A15 Nb3Pt in Pm-3n, Mo substituting for Pt, 1 in 8
functional: PET-OMat-S (machine-learned potential)
substitution energy: 1.69 eV

VMn<sub>7</sub>B<sub>8</sub> in P-1, no. 2, intermediate pair
functional: r²SCAN+rVV10
remark: doubtful: it includes the strain energy of another functional's geometry
E(pair) − E(isolated defects): 0.015 eV

NbNaK<sub>2</sub>O<sub>4</sub> in I-4, no. 82, (100)-oriented surface, slab thickness = 11.4 Å
functional: vdW-DF2
CBM depth below vacuum: 1.83 eV

TiInK<sub>2</sub>Cl<sub>6</sub> in R-3, no. 148
functional: MACE-MPA-0 (machine-learned potential)
mean atomic volume: 30.7 Å³/atom

Al<sub>4</sub>Cr<sub>3</sub> in I4/mmm, no. 139, (100)-oriented surface, slab thickness = 6.0 Å
functional: AM05
largest local spin magnetic moment μ<sub>spin</sub>: 3.816 μB

In<sub>2</sub>KClBr<sub>2</sub> in I4/mmm, no. 139, (110)-oriented surface, slab thickness = 9.6 Å
functional: HLE16
ionisation energy: 5.73 eV

ordered In<sub>0.2</sub>Ga<sub>0.8</sub>As<sub>0.4</sub>Sb<sub>0.6</sub> in R3m, no. 160, (11-20)-oriented surface, slab thickness = 4.3 Å
functional: DFT-r2SCAN
CBM depth below vacuum: 3.77 eV

Ag<sub>6</sub>SrF<sub>8</sub> in R-3, no. 148, O incorporated on the F sublattice (O<sub>F</sub>) (7-fold site), 1 in every 24 substituted
functional: r²SCAN+D3(BJ)-ATM
M<sub>tot</sub> per cell: 1 μB
largest local spin magnetic moment μ<sub>spin</sub>: 0.318 μB

antifluorite Mg<sub>2</sub>C
functional: DFT (LDA)
calculated E<sub>g</sub>: 1.94 eV

Hg<sub>3</sub>As<sub>2</sub>Cl<sub>2</sub> in P-1, no. 2, S incorporated on the Cl sublattice (S<sub>Cl</sub>), 1 in every 10 substituted
functional: SevenNet-l3i5+D3(BJ) (machine-learned potential)
substitution energy: 0.97 eV

CoCu2Al2 in I4mm, (110) surface, 4.2 Å film
functional: DFT-HSE06
magnetization M: 0.36 μB per atom

CuBiHfS4 in Imma, neutral S interstitial, 28-atom cell, from the pure elements
functional: optB88-vdW
remark: doubtful: it includes the strain energy of another functional's geometry
E<sub>f</sub>: 1.20 eV

Ni<sub>4</sub>MoTa<sub>5</sub>Ru<sub>6</sub> in Fmm2, no. 42
functional: N12
remark: doubtful: it includes the strain energy of another functional's geometry
ΔE<sub>mix</sub> vs. P4mm Ru<sub>3</sub>Mo<sub>3</sub>Ni<sub>2</sub> and P4mm Ru<sub>3</sub>Ta<sub>3</sub>Ni<sub>2</sub>: -19.29 meV/atom

SnGaBaSb<sub>3</sub> in P2<sub>1</sub>/m, no. 11, neutral Sb monovacancy (V<sub>Sb</sub>) (next to 2 Ba, 3 Ga and 1 Sn), calculated in a cell of 24 atoms
functional: DFT (LDA)
density of states N(E) averaged over approximately E<sub>F</sub> ± 0.4 eV: 0.365 states/eV per atom

Zn<sub>6</sub>AgAu<sub>8</sub>, (0001) thin film, around 11 Å in thickness, indices relative to the ordered structure's axes
functional: DFT-PBEsol
remark: doubtful: the k-mesh, or the interpolation on it, may be too coarse
work function: 4.74 eV

Zn<sub>2</sub>Cd<sub>4</sub>Se<sub>5</sub>Te in Cm, no. 8
functional: DFT-r2SCAN
m<sub>e</sub>*: 0.10 mₑ

Co<sub>2</sub>Ir in P-3m1, no. 164, Ni incorporated on the Co sublattice (Ni<sub>Co</sub>) (site 4 of 4), doped with 12.5% nickel
functional: HISS
remark: not the ground state
density of states N(E) averaged over approximately E<sub>F</sub> ± 0.4 eV: 0.335 states/eV per atom
spin polarization around the Fermi energy: -10.74 %
M<sub>tot</sub> per cell: 18.32 μB
largest local spin magnetic moment μ<sub>spin</sub>: 2.537 μB

AlZr<sub>4</sub> in I4/m, no. 87, (110)-oriented surface, slab thickness = 5.0 Å
functional: DFT-r2SCAN
work function: 3.28 eV

GaIr<sub>3</sub>Y<sub>2</sub> in P6<sub>3</sub>/mmc, no. 194, neutral Y monovacancy (V<sub>Y</sub>), relative to the pure elements, supercell of 36 atoms
functional: SevenNet-0 (machine-learned potential)
E<sub>f</sub>: 2.44 eV

Al<sub>3</sub>BP<sub>2</sub>As<sub>2</sub> in Pmm2, no. 25, neutral B monovacancy (V<sub>B</sub>), relative to the pure elements, supercell of 72 atoms
functional: DFT (LDA)
remark: doubtful: it includes the strain energy of another functional's geometry
E<sub>f</sub>: 1.17 eV

Ru<sub>3</sub>OsTa<sub>4</sub> in C2, no. 5
functional: DFT-PBEsol
density of states N(E) averaged over approximately E<sub>F</sub> ± 0.4 eV: 0.718 states/eV per atom
ΔE<sub>mix</sub> vs. Imma TaRu and Imma TaOs: -4.039 meV/atom

Pb4Sn4Se2TeS5 in Pm
functional: DFT-r2SCAN
remark: doubtful: it includes the strain energy of another functional's geometry
ΔE<sub>mix</sub> vs. R3m Pb<sub>2</sub>Sn<sub>2</sub>SeTe<sub>3</sub> and R3m Pb<sub>2</sub>Sn<sub>2</sub>SeS<sub>3</sub>: 13.17 meV/atom

ilmenite-type LiNbO3 in R-3, Fe substituting for Li, 1 in 8
functional: WC
remark: doubtful: it includes the strain energy of another functional's geometry
substitution energy: 3.64 eV

BiYBa in I4/mmm, no. 139
functional: DFT-HSE06
calculated E<sub>g</sub>: 0.00 eV

CoCr<sub>2</sub>C in Pnma, no. 62, (010)-oriented surface, slab thickness = 9.7 Å
functional: DFT (LDA)
remark: doubtful: it includes the strain energy of another functional's geometry
surface formation energy: 4.09 J/m^2

pyrite-type GeN<sub>2</sub>, C incorporated on the Ge sublattice (C<sub>Ge</sub>), 1 in every 16 substituted
functional: DFT-r2SCAN
length of lattice vector a: 4.672 angstrom
mean distance between the dopant and its 6 nearest neighbours: 1.936 angstrom
change in average atomic volume: -0.421 %

Pd<sub>6</sub>Ba<sub>2</sub>SiAs in R-3m, no. 166
functional: DFT-PBEsol
remark: without LO-TO splitting
highest optical phonon frequency at Γ: 426 cm⁻¹

InRh<sub>2</sub>Ba in P6<sub>3</sub>/mmc, no. 194, (10-10)-oriented surface, slab thickness = 12.0 Å
functional: optB88-vdW
work function: 2.68 eV

In4Se3S in Pm
functional: rVV10
remark: without LO-TO splitting
highest optical phonon frequency at Γ: 271 cm⁻¹

Ba2Zn2O2SeTe in P3m1, (11-20) surface, 10.5 Å film
functional: DFT-HSE06
calculated lowest direct band-gap energy E<sub>dir</sub>: 2.836 eV

Mg<sub>4</sub>BaGeSi<sub>2</sub> in P4/mmm, no. 123, neutral Ba monovacancy (V<sub>Ba</sub>), calculated in a cell of 32 atoms
functional: DFT (LDA)
density of states N(E) averaged over approximately E<sub>F</sub> ± 0.4 eV: 0.230 states/eV per atom

Cs<sub>3</sub>H<sub>2</sub>F in Immm, no. 71, Ba incorporated on the Cs sublattice (Ba<sub>Cs</sub>) (site 2 of 2), 1 in every 27 substituted
functional: PET-OMat-S (machine-learned potential)
substitution energy: -0.71 eV